Computed values

BaMnNbO5 (space group P-1); r²SCAN+U; formation energy per atom: -2.85 eV per atom